AMSET without the carriers' screening of phonons (r2SCAN's bands fitted to HSE06's, with spin-orbit coupling) gives Hg2Zn2Te3S [C2] an n-type Seebeck coefficient S (10¹⁹ cm⁻³, 900 K, AMSET) of -157 μV/K, a polar optical phonon scattering rate of electrons in the pure crystal at 900 K of 102.8 per ps and a polar optical phonon (POP) fraction of intrinsic electron scattering at 900 K of 96 %.
AMSET without the carriers' screening of phonons (r2SCAN's bands fitted to HSE06's, with spin-orbit coupling) gives AgZn2InSe4 [I-42m] an n-type Seebeck coefficient S (10¹⁹ cm⁻³, 900 K, AMSET) of -188 μV/K, a polar optical phonon scattering rate of electrons in the pure crystal at 900 K of 95.6 per ps and a polar optical phonon (POP) fraction of intrinsic electron scattering at 900 K of 95 %.
AMSET without the carriers' screening of phonons (r2SCAN's bands fitted to HSE06's, with spin-orbit coupling) predicts that Ag2InGaTe4 [I-4] has an n-type Seebeck coefficient S (10¹⁹ cm⁻³, 900 K, AMSET) of -159 μV/K, a polar optical phonon scattering rate of electrons in the pure crystal at 900 K of 44.9 per ps, a polar optical phonon (POP) fraction of intrinsic electron scattering at 900 K of 89 % and a σ (AMSET, n_e = 10¹⁹ cm⁻³, T = 900 K) of 269 S/cm.
AMSET without the carriers' screening of phonons (r2SCAN's bands fitted to HSE06's, with spin-orbit coupling) gives AgCuInGaTe4 [I-4] an n-type Seebeck coefficient S (10¹⁹ cm⁻³, 900 K, AMSET) of -174 μV/K, a polar optical phonon scattering rate of electrons in the pure crystal at 900 K of 36.1 per ps, a polar optical phonon (POP) fraction of intrinsic electron scattering at 900 K of 88 % and a σ (AMSET, n_e = 10¹⁹ cm⁻³, T = 900 K) of 289 S/cm.
AMSET without the carriers' screening of phonons (r2SCAN's bands fitted to HSE06's, with spin-orbit coupling) gives ordered Mg0.5Zn0.5S [Pna21] (temperature: 900, bands: hse06, carriers: electrons, doping: 19) an n-type Seebeck coefficient S (10¹⁹ cm⁻³, 900 K, AMSET) of -258 μV/K, a peak n-type thermoelectric power factor S²σ at 900 K from AMSET of 3.6 μW/(cm K²), an AMSET power factor at 900 K and optimal electron doping along the most favourable axis of 3.8 μW/(cm K²), a ratio of the maximum n-type power factor along the best axis to the worst-axis power factor at the same carrier concentration (AMSET, 900 K) of 1.1 and a zT_max (n-type, 900 K, assumed κ_lat) of 0.26.
AMSET without the carriers' screening of phonons (r2SCAN's bands fitted to HSE06's, with spin-orbit coupling) predicts that Na3InO3 [P21/c] (temperature: 900, bands: hse06, carriers: electrons, doping: 19) has an n-type Seebeck coefficient S (10¹⁹ cm⁻³, 900 K, AMSET) of -311 μV/K, a peak n-type thermoelectric power factor S²σ at 900 K from AMSET of 2.1 μW/(cm K²), an AMSET power factor at 900 K and optimal electron doping along the most favourable axis of 2.2 μW/(cm K²), a ratio of the maximum n-type power factor along the best axis to the worst-axis power factor at the same carrier concentration (AMSET, 900 K) of 1.1 and a zT_max (n-type, 900 K, assumed κ_lat) of 0.17.
AMSET without the carriers' screening of phonons (r2SCAN's bands fitted to HSE06's, with spin-orbit coupling) predicts that ordered In0.875Al0.125As [F-43m] has an n-type Seebeck coefficient S (10¹⁹ cm⁻³, 900 K, AMSET) of -114 μV/K, a polar optical phonon scattering rate of electrons in the pure crystal at 900 K of 23.9 per ps and a polar optical phonon (POP) fraction of intrinsic electron scattering at 900 K of 92 %.
AMSET without the carriers' screening of phonons (r2SCAN's bands fitted to HSE06's, with spin-orbit coupling) gives Bi3AsTe6 [R3m] an n-type Seebeck coefficient S (10¹⁹ cm⁻³, 900 K, AMSET) of -108 μV/K, a polar optical phonon scattering rate of electrons in the pure crystal at 900 K of 111.6 per ps and a polar optical phonon (POP) fraction of intrinsic electron scattering at 900 K of 88 %.
AMSET without the carriers' screening of phonons (r2SCAN's bands fitted to HSE06's, with spin-orbit coupling) gives PbZrO4 [P2/c] (temperature: 900, bands: hse06, carriers: electrons, doping: 19) an n-type Seebeck coefficient S (10¹⁹ cm⁻³, 900 K, AMSET) of -421 μV/K, a peak n-type thermoelectric power factor S²σ at 900 K from AMSET of 5.6 μW/(cm K²), an AMSET power factor at 900 K and optimal electron doping along the most favourable axis of 7.8 μW/(cm K²), a ratio of the maximum n-type power factor along the best axis to the worst-axis power factor at the same carrier concentration (AMSET, 900 K) of 3.9 and a zT_max (n-type, 900 K, assumed κ_lat) of 0.37.
AMSET without the carriers' screening of phonons (r2SCAN's bands fitted to HSE06's, with spin-orbit coupling) predicts that Cu2ZnGeTeS3 [Cm] has an n-type Seebeck coefficient S (10¹⁹ cm⁻³, 900 K, AMSET) of -340 μV/K, a polar optical phonon scattering rate of electrons in the pure crystal at 900 K of 69.5 per ps and a polar optical phonon (POP) fraction of intrinsic electron scattering at 900 K of 84 %.
AMSET without the carriers' screening of phonons (r2SCAN's bands fitted to HSE06's, with spin-orbit coupling) gives Ag2MgGeTe4 [I-42m] an n-type Seebeck coefficient S (10¹⁹ cm⁻³, 900 K, AMSET) of -304 μV/K, a polar optical phonon scattering rate of electrons in the pure crystal at 900 K of 63.4 per ps and a polar optical phonon (POP) fraction of intrinsic electron scattering at 900 K of 86 %.
AMSET without the carriers' screening of phonons (r2SCAN's bands fitted to HSE06's, with spin-orbit coupling) predicts that Cu2CdCl4 [I-42m] (temperature: 900, bands: hse06, carriers: electrons, doping: 19) has an n-type Seebeck coefficient S (10¹⁹ cm⁻³, 900 K, AMSET) of -327 μV/K, a peak n-type thermoelectric power factor S²σ at 900 K from AMSET of 2.4 μW/(cm K²), an AMSET power factor at 900 K and optimal electron doping along the most favourable axis of 2.5 μW/(cm K²), a ratio of the maximum n-type power factor along the best axis to the worst-axis power factor at the same carrier concentration (AMSET, 900 K) of 1.1 and a zT_max (n-type, 900 K, assumed κ_lat) of 0.18.
AMSET without the carriers' screening of phonons (r2SCAN's bands fitted to HSE06's, with spin-orbit coupling) gives As2Te2S [R-3m] an n-type Seebeck coefficient S (10¹⁹ cm⁻³, 900 K, AMSET) of -329 μV/K and a polar optical phonon scattering rate of electrons in the pure crystal at 900 K of 101.8 per ps.
AMSET without the carriers' screening of phonons (r2SCAN's bands fitted to HSE06's, without spin-orbit coupling) predicts that Ra3Mo2O9 [R-3c] (temperature: 900, bands: hse06, carriers: electrons, doping: 19) has an n-type Seebeck coefficient S (10¹⁹ cm⁻³, 900 K, AMSET) of -596 μV/K, a peak n-type thermoelectric power factor S²σ at 900 K from AMSET of 0.5 μW/(cm K²), an AMSET power factor at 900 K and optimal electron doping along the most favourable axis of 0.7 μW/(cm K²), a ratio of the maximum n-type power factor along the best axis to the worst-axis power factor at the same carrier concentration (AMSET, 900 K) of 1.6 and a zT_max (n-type, 900 K, assumed κ_lat) of 0.05.
AMSET without the carriers' screening of phonons (r2SCAN's bands fitted to HSE06's, with spin-orbit coupling) gives Ag2InAlSe4 [I-4] an n-type Seebeck coefficient S (10¹⁹ cm⁻³, 900 K, AMSET) of -208 μV/K and a polar optical phonon scattering rate of electrons in the pure crystal at 900 K of 107.5 per ps.
AMSET without the carriers' screening of phonons (r2SCAN's bands fitted to HSE06's, with spin-orbit coupling) predicts that Mg4ZnSe5 [P21] (temperature: 900, bands: hse06, carriers: electrons, doping: 19) has an n-type Seebeck coefficient S (10¹⁹ cm⁻³, 900 K, AMSET) of -240 μV/K, a peak n-type thermoelectric power factor S²σ at 900 K from AMSET of 3.9 μW/(cm K²), an AMSET power factor at 900 K and optimal electron doping along the most favourable axis of 4.2 μW/(cm K²), a ratio of the maximum n-type power factor along the best axis to the worst-axis power factor at the same carrier concentration (AMSET, 900 K) of 1.1 and a zT_max (n-type, 900 K, assumed κ_lat) of 0.28.
AMSET without the carriers' screening of phonons (r2SCAN's bands fitted to HSE06's, with spin-orbit coupling) predicts that chalcopyrite CdSnP2 [I-42d] has an n-type Seebeck coefficient S (10¹⁹ cm⁻³, 900 K, AMSET) of -174 μV/K, a polar optical phonon scattering rate of electrons in the pure crystal at 900 K of 31.4 per ps, a polar optical phonon (POP) fraction of intrinsic electron scattering at 900 K of 89 % and a σ (AMSET, n_e = 10¹⁹ cm⁻³, T = 900 K) of 360 S/cm.
AMSET without the carriers' screening of phonons (r2SCAN's bands fitted to HSE06's, with spin-orbit coupling) predicts that ordered MgSe0.2S0.8 [R-3m] (temperature: 900, bands: hse06, carriers: electrons, doping: 19) has an n-type Seebeck coefficient S (10¹⁹ cm⁻³, 900 K, AMSET) of -385 μV/K, a peak n-type thermoelectric power factor S²σ at 900 K from AMSET of 8.4 μW/(cm K²), an AMSET power factor at 900 K and optimal electron doping along the most favourable axis of 9.3 μW/(cm K²), a ratio of the maximum n-type power factor along the best axis to the worst-axis power factor at the same carrier concentration (AMSET, 900 K) of 1.5 and a zT_max (n-type, 900 K, assumed κ_lat) of 0.52.
AMSET without the carriers' screening of phonons (r2SCAN's bands fitted to HSE06's, with spin-orbit coupling) gives AlSb [F-43m] an n-type Seebeck coefficient S (10¹⁹ cm⁻³, 900 K, AMSET) of -476 μV/K, a polar optical phonon scattering rate of electrons in the pure crystal at 900 K of 36.6 per ps, a polar optical phonon (POP) fraction of intrinsic electron scattering at 900 K of 59 % and a σ (AMSET, n_e = 10¹⁹ cm⁻³, T = 900 K) of 88 S/cm.
AMSET without the carriers' screening of phonons (r2SCAN's bands fitted to HSE06's, with spin-orbit coupling) gives ordered In0.5Al0.5Sb [I-42d] an n-type Seebeck coefficient S (10¹⁹ cm⁻³, 900 K, AMSET) of -318 μV/K and a polar optical phonon scattering rate of electrons in the pure crystal at 900 K of 28.2 per ps.
AMSET without the carriers' screening of phonons (r2SCAN's bands fitted to HSE06's, with spin-orbit coupling) predicts that Ba2SrUO6 [P21/c] has an n-type Seebeck coefficient S (10¹⁹ cm⁻³, 900 K, AMSET) of -615 μV/K and a polar optical phonon (POP) fraction of intrinsic electron scattering at 900 K of 62 %.
AMSET without the carriers' screening of phonons (r2SCAN's bands fitted to HSE06's, with spin-orbit coupling) gives Lu2UO6 [P321] (temperature: 900, bands: hse06, carriers: electrons, doping: 19) an n-type Seebeck coefficient S (10¹⁹ cm⁻³, 900 K, AMSET) of -594 μV/K, a peak n-type thermoelectric power factor S²σ at 900 K from AMSET of 0.2 μW/(cm K²), an AMSET power factor at 900 K and optimal electron doping along the most favourable axis of 0.6 μW/(cm K²), a ratio of the maximum n-type power factor along the best axis to the worst-axis power factor at the same carrier concentration (AMSET, 900 K) of 77.0 and a zT_max (n-type, 900 K, assumed κ_lat) of 0.02.
AMSET without the carriers' screening of phonons (r2SCAN's bands fitted to HSE06's, without spin-orbit coupling) gives Ba3Mo2O9 [R-3c] (temperature: 900, bands: hse06, carriers: electrons, doping: 19) an n-type Seebeck coefficient S (10¹⁹ cm⁻³, 900 K, AMSET) of -599 μV/K, a peak n-type thermoelectric power factor S²σ at 900 K from AMSET of 0.6 μW/(cm K²), an AMSET power factor at 900 K and optimal electron doping along the most favourable axis of 0.7 μW/(cm K²), a ratio of the maximum n-type power factor along the best axis to the worst-axis power factor at the same carrier concentration (AMSET, 900 K) of 1.6 and a zT_max (n-type, 900 K, assumed κ_lat) of 0.05.
AMSET without the carriers' screening of phonons (r2SCAN's bands fitted to HSE06's, without spin-orbit coupling) predicts that cubic K2Sn2O3 (temperature: 900, bands: hse06, carriers: electrons, doping: 19) has an n-type Seebeck coefficient S (10¹⁹ cm⁻³, 900 K, AMSET) of -529 μV/K, a peak n-type thermoelectric power factor S²σ at 900 K from AMSET of 18.0 μW/(cm K²), an AMSET power factor at 900 K and optimal electron doping along the most favourable axis of 18.0 μW/(cm K²), a ratio of the maximum n-type power factor along the best axis to the worst-axis power factor at the same carrier concentration (AMSET, 900 K) of 1.0 and a zT_max (n-type, 900 K, assumed κ_lat) of 0.91.
AMSET without the carriers' screening of phonons (r2SCAN's bands fitted to HSE06's, with spin-orbit coupling) gives Cd4ZnSe5 [I-4] (temperature: 900, bands: hse06, carriers: electrons, doping: 19) an n-type Seebeck coefficient S (10¹⁹ cm⁻³, 900 K, AMSET) of -185 μV/K, a peak n-type thermoelectric power factor S²σ at 900 K from AMSET of 4.6 μW/(cm K²), an AMSET power factor at 900 K and optimal electron doping along the most favourable axis of 4.6 μW/(cm K²), a ratio of the maximum n-type power factor along the best axis to the worst-axis power factor at the same carrier concentration (AMSET, 900 K) of 1.0 and a zT_max (n-type, 900 K, assumed κ_lat) of 0.32.
AMSET without the carriers' screening of phonons (r2SCAN's bands fitted to HSE06's, with spin-orbit coupling) predicts that MgHgSeS [P3m1] (temperature: 900, bands: hse06, carriers: electrons, doping: 19) has an n-type Seebeck coefficient S (10¹⁹ cm⁻³, 900 K, AMSET) of -208 μV/K, a peak n-type thermoelectric power factor S²σ at 900 K from AMSET of 3.3 μW/(cm K²), an AMSET power factor at 900 K and optimal electron doping along the most favourable axis of 3.5 μW/(cm K²), a ratio of the maximum n-type power factor along the best axis to the worst-axis power factor at the same carrier concentration (AMSET, 900 K) of 1.2 and a zT_max (n-type, 900 K, assumed κ_lat) of 0.24.
AMSET without the carriers' screening of phonons (r2SCAN's bands fitted to HSE06's, with spin-orbit coupling) gives In2Ga3As3S3 [P31m] (temperature: 900, bands: hse06, carriers: electrons, doping: 19) an n-type Seebeck coefficient S (10¹⁹ cm⁻³, 900 K, AMSET) of -254 μV/K, a peak n-type thermoelectric power factor S²σ at 900 K from AMSET of 7.7 μW/(cm K²), an AMSET power factor at 900 K and optimal electron doping along the most favourable axis of 9.5 μW/(cm K²), a ratio of the maximum n-type power factor along the best axis to the worst-axis power factor at the same carrier concentration (AMSET, 900 K) of 1.5 and a zT_max (n-type, 900 K, assumed κ_lat) of 0.47.
AMSET, without screening, in r2SCAN with spin-orbit coupling gives CuAlTe2 [I-42d] (temperature: 900, carriers: electrons, doping: 19) an n-type Seebeck coefficient S (10¹⁹ cm⁻³, 900 K, AMSET) of -493 μV/K.
AMSET without the carriers' screening of phonons (r2SCAN's bands fitted to HSE06's, with spin-orbit coupling) gives La2GeCl2 [P-3m1] (temperature: 900, bands: hse06, carriers: electrons, doping: 19) an n-type Seebeck coefficient S (10¹⁹ cm⁻³, 900 K, AMSET) of -417 μV/K, a peak n-type thermoelectric power factor S²σ at 900 K from AMSET of 16.0 μW/(cm K²), an AMSET power factor at 900 K and optimal electron doping along the most favourable axis of 20.5 μW/(cm K²), a ratio of the maximum n-type power factor along the best axis to the worst-axis power factor at the same carrier concentration (AMSET, 900 K) of 3.2 and a zT_max (n-type, 900 K, assumed κ_lat) of 0.85.